Al₈SbAs₇ (F4̄3m, #216), point defect Li_Al, an ordered alloy, on the 16e site with 4 As neighbours at a mean 2.48 Å | HSE | nearest-neighbour distance d_NN of Li (neighbour: As), charge -1 2.48 Å | lithium displacement from the lattice site in the -1 charge state 0.05 Å | nearest-neighbour distance d_NN of Li (neighbour: As), charge -2 2.48 Å | lithium displacement from the lattice site in the -2 charge state 0.04 Å